compound	space group	system	method	remark	result
the reaction Ti(C6H6)2(g) + 1/2 Si2H6(g) → TiSi(s) + 2 C6H6(g) + 3/2 H2(g)	-	-	rev-vdW-DF2	this method missed its lab check, putting depositions too far uphill	electronic reaction energy -1.70 eV; reaction free energy with each gas at 1 bar (200 °C) -2.81 eV; reaction free energy with each gas at 1 bar (300 °C) -3.04 eV; reaction free energy with each gas at 1 bar (400 °C) -3.26 eV
Aurivillius-phase SrBi2Ta2O9	Cmc21	interstitial Mn, with the pure elements as reservoirs	r2SCAN with HSE06 band edges	a lower state may be missing; not checked against measurements	formation energy with Fermi level in mid gap -2.34 eV; most stable charge with Fermi level in mid gap 3 e
theta-Al2O3	-	Hf-N pair (Hf(Al)–N(O)), charge -1, spin 1/2, on the Al site with 6 O at a mean 1.93 Å and the O site with 4 Al at a mean 1.93 Å, about Cs symmetry, nucleus: O with 3 Al at 1.77 to 1.86 Å, 3.4 Å from the atom with the most spin	HSE	-	principal ¹⁷O hyperfine value (smallest in size) -31.8 MHz; principal ¹⁷O hyperfine value (middle in size) -31.9 MHz; principal ¹⁷O hyperfine value (largest in size) -42.2 MHz; core-polarization part of the isotropic ¹⁷O hyperfine coupling 2.07 MHz
single Ti adatom at a close-packed step of Ag(100)	-	-	transition-state theory on RPBE with r2SCAN+rVV10's prefactor	the same calculation in r2SCAN+rVV10 missed its lab check on barriers; the adatom is metastable, as it's lower once it enters or rearranges the surface; the prefactor is assumed, and may be tenfold off; only a scale, as the barrier is under 3 kT	rate per path of descending the step by exchange (400 °C) 2.6e+11 s⁻¹
bixbyite In2O3	Ia-3	N-vacancy pair (N(O)–V(In)), charge 0, spin 1, on the In site with 6 O at a mean 2.19 Å, about C1 symmetry, nucleus: In with 5 O at 2.10 to 2.20 Å and 1 N at 2.54 Å, 2.54 Å from the atom with the most spin	PBEsol on HSE06 geometries	-	quadrupole coupling eQVzz/h of ¹¹⁵In 254 MHz; net spin on the atom (in its Voronoi cell) 0.035 electrons
2H-AlN	-	Cd substitutional on Al, charge 0, spin 1/2, about C3v symmetry, nucleus: Cd with 4 N at 2.12 to 2.26 Å, part of the defect, 2.26 Å from the atom with the most spin	DD-PBE0 on HSE06 geometries	-	net spin on the atom (in its Voronoi cell) 0.053 electrons
reactant complex of the gas-phase silylation Mo(N(CH3)2)4 + SiH2Cl2 → Mo(N(CH3)2)3(SiHCl2) + HN(CH3)2	-	singlet spin state	PBE0-D3(BJ)//ωB97X-D3(BJ)	not checked against measurements	enthalpy at 298 K relative to the separated reactants -17.8 kJ/mol
dissociation of adsorbed N2H4 into adsorbed NH2NH and H on PF3-precovered Rh(111) (3.0 PF3 per nm²)	-	supercell area of 1.01 nm²	rev-vdW-DF2	not checked against measurements	reaction energy (each species adsorbed separately) -0.28 eV
clean Cu(111) surface	-	surface Cu atom (bonded to 9 Cu, and to C of the adsorbate; level with the adsorbate-free surface's top heavy atom) beside the adsorbed product of the step C5H5* → C5H4* + H* (earlier: Cp is adsorbed alone), adsorbed at an areal density of 1.14/nm²	r2SCAN+rVV10	the product may have lower forms	shortest bond length Cu-Cu 2.45 Å; longest bond length Cu-Cu 2.65 Å; bond length Cu-C (to the adsorbate) 2.07 Å
amorphous ternary oxide containing gallium and zinc in a mole ratio of 1 to 1	-	Zn atom (neighbours O at 2.07, 2.10, 2.10 and 2.27 Å; H at 1.66 Å; nearest metal Ga at 3.04 Å; 1.66 Å from the defect) at interstitial H (charge -1; as H on metal; nearest metals Zn at 1.7 Å, Zn at 1.7 Å, Ga at 3.1 Å, Ga at 3.2 Å and Ga at 3.4 Å)	r2SCAN ΔSCF	not checked against measurements; a learned potential made the glass; usually not the lowest form at this charge; without the cell's charged background, about 0.2 eV higher per unit of positive charge	core-level Zn 2p binding-energy shift (relative to its element's mean in the defect-free film) -0.40 eV
amorphous ternary oxide containing indium and zinc in a mole ratio of 2 to 1	-	11 O atoms (those within 4 Å of the defect) at an O vacancy (charge 0; the missing O was bonded to 3 In; nearest metals In at 1.7 Å, In at 2.1 Å, In at 3.4 Å, In at 3.6 Å and In at 3.8 Å)	r²SCAN	not checked against measurements; a learned potential made the glass; it may ionize in a larger cell	mean initial-state O 1s binding-energy shift (relative to the same atoms without the defect) -0.11 eV
zinc-blende GaP	F-43m	Pt substitutional on Ga, charge -2, spin 1/2, about Cs symmetry, nucleus: P with 4 Ga at 2.36 to 2.38 Å, 6.03 Å from the atom with the most spin	PBEsol on HSE06 geometries	-	net spin on the atom (in its Voronoi cell) 0.016 electrons
germanium vacancy (V_Ge) in the vicinity of the Ge(001)-GeO2 interface	-	0.1 Å into the amorphous GeO2 from interface 2, at a site bonded to 1 Ge + 3 O, Fermi level at the VBM of Ge, against Ge	HSE	one site in one model; includes a wider rearrangement of the stack; the carrier is trapped on other atoms nearby; not converged with the cell's size; not checked against measurements	formation energy (charge +1) 1.23 eV
ordered Hf0.5Zr0.5O2	Pc	Al-Ta pair (Al(Hf)–Ta(Hf)), ordered alloy, ground-state structure in each charge state	DD-r2SCAN	not checked against measurements	relaxation volume (charge +1, Fermi level at the valence band top) -6.0 Å³; relaxation volume (charge +1, Fermi level at the conduction band bottom) -3.8 Å³
rhombohedral GeTe	R3m	polar rhombohedral structure, uniaxial tension along [10-1-1], other stresses relaxed	r²SCAN	on a coarse k-mesh that may miss the band edges	band gap (at r2SCAN's highest stress) 0.44 eV
amorphous ternary oxide containing gallium and zinc in a mole ratio of 2 to 1	-	O atom (bonded to 2 Ga and 1 Zn at 1.82 to 1.95 Å), quenched structure 6, no defects	LAK on r2SCAN geometries	such values missed their lab check; a learned potential made the glass	quadrupole coupling C_Q of ¹⁷O 4.52 MHz
Fe	Im-3m	interstitial Cl, ferromagnetic, another low site, Cl next to 5 Fe, 1.47 Å from the nearest ideal Fe site	RPBE	rough, from a coarse k-mesh	relaxation volume 23.8 Å³
aqueous cleavage of the Si-Si bond of Si(OH)3-SiH2CH3 (a cluster model of carbon-doped silicon) by HF	-	3 additional explicit water molecules, 1 M etchant, associative pathway, not the lowest path found	DLPNO-CCSD(T)/CBS//B3LYP-D4 plus ωB97M-V/SMD solvation	this method missed its lab check	Gibbs energy barrier at 25 °C (largest rise from the reactants or any minimum reached first) 129.1 kJ/mol
polar orthorhombic (Pca21) ZrO2 with La on 6.25% of the cation sites and Cl on 3.12% of the anion sites	-	stress-free, one quasi-random Zr30La2O62Cl2 cell, uniform polarization reversal with oxygen crossing the cation planes, through Pbcm	LDA	the same calculation in r2SCAN+rVV10 missed its lab check; real films switch at far lower fields	intrinsic coercive field from the path's steepest slope (forward) 14.0 MV/cm; intrinsic coercive field from the path's steepest slope (backward) 12.1 MV/cm
single Ti adatom on W(110)-(2×1)-O with 0.5 ML of O in threefold hollow sites	-	any adsorbate–surface reaction included	GGA-PBEsol	the same calculation in r2SCAN+rVV10 missed its lab check; it reacts with the surface, and a lower structure may well be missing	binding energy against the free atom (positive if bound) 5.92 eV
amorphous multicomponent oxide with In, Ga and Zn cations in a mole ratio of 3:2:1	-	In atom (bonded to 4 O; to 5 O without the defect; 2.20 Å from the defect) at an O vacancy (charge +2; the missing O was bonded to 1 In, 1 Ga and 2 Zn; nearest metals In at 2.2 Å, Zn at 2.3 Å, Ga at 2.5 Å, Zn at 2.6 Å and In at 3.6 Å)	r²SCAN	not checked against measurements; a learned potential made the glass; includes a lasting rearrangement of the glass; without the cell's charged background, about 0.2 eV higher per unit of positive charge; with the core hole its sign may differ	initial-state In 1s binding-energy shift (relative to its element's mean in the defect-free film) 0.86 eV; initial-state In 1s binding-energy shift (relative to the same atom without the defect) 0.59 eV
low-cristobalite SiO2(101) carrying 4.9 single (Q³) SiOH groups per 100 Å²	-	reaction O-GaEt2* + N2H4 → O-GaEt(NHNH2)* + C2H6 (co-reactant's ligand exchange; following O-H* + GaEt3 → O-GaEt2* + C2H6; the grafted Ga is bonded to one O and one OH of the surface), cell area 1.63 nm²	RPBE//r2SCAN+rVV10	r2SCAN+rVV10 missed its lab check on barriers	activation barrier (from the adsorbed state) 1.30 eV; transition-state energy (relative to the separated reactants) 0.60 eV; reverse barrier (from the adsorbed products) 1.06 eV
monoclinic HfO2	-	Si-Sr pair (Si(Hf)–Sr(Hf)), charge -1, spin 1/2, about C1 symmetry, nucleus: Hf with 7 O at 1.99 to 2.27 Å, 2.16 Å from the atom with the most spin	HSE	this charge is never the stable one; the isotropic part lacks core polarization	principal ¹⁷⁷Hf hyperfine value (smallest in size) -18.1 MHz; principal ¹⁷⁷Hf hyperfine value (middle in size) -19.5 MHz; principal ¹⁷⁷Hf hyperfine value (largest in size) -21.1 MHz
tetragonal NbAs	I4_1md	freestanding 0.68 nm thick membrane with (112) surface orientation, made, 6 atomic layers, unlike faces with the top one Nb-terminated, with 3.2 O atoms/nm² adsorbed in an ordered layer on the top face, in a competing spin state with moments of up to 0.6 μB that sum to 1.28 μB	RPBE on rescaled r2SCAN geometries	functionals differ widely on its moments	relative energy per 13-atom cell (above its spin state with moments of up to 0.17 μB that sum to 0.34 μB) 0.00 eV